InAuSc (P-62c, No. 190)
functional: r2SCAN
energy of formation: -0.75 eV per atom

ordered HoGe0.75Si0.25 (Pmm2, No. 25)
functional: r2SCAN
energy of formation: -0.95 eV per atom

Al7Fe5Y (Imm2, No. 44)
functional: r2SCAN
energy of formation: -0.36 eV per atom

TiAuAl (P63/mmc)
functional: r2SCAN
energy of formation: -0.55 eV per atom

Li2NaAsO4 (Pmn21, No. 31)
functional: r2SCAN+rVV10
energy of formation: -2.05 eV per atom

Ga16Zr31Mg (Fmm2, No. 42)
functional: r2SCAN
energy of formation: -0.51 eV per atom

InCuGeSe4 (I-4, No. 82)
functional: r2SCAN
energy of formation: -0.46 eV per atom

Ga4NiCa (Cmcm, No. 63)
functional: r2SCAN
energy of formation: -0.45 eV per atom

Bi2LuO4Br (P4/mmm, No. 123)
functional: r2SCAN
energy of formation: -2.15 eV per atom

TlNdTe2 (R-3m)
functional: r2SCAN+rVV10
energy of formation: -1.25 eV per atom

HfIn2I6 (R-3, No. 148)
functional: r2SCAN+rVV10
energy of formation: -0.81 eV per atom

bromotrifluoromethane (P21/c, No. 14)
functional: r2SCAN+rVV10
energy of formation: -1.44 eV per atom